DFT results

crystal	system	method	remark	E_ads of the molecule (negative = bound) [eV]
amorphous SiO2 with 4.1 OH/nm²	bis(diethylamino)silane adsorbed, 1.45 nm² periodic slab model	HSE06-D3(BJ)//r2SCAN+rVV10	not checked against measurements; one patch of a glass that a learned potential made; the reference surface relaxed to a lower form; the slab has a lower form	-1.25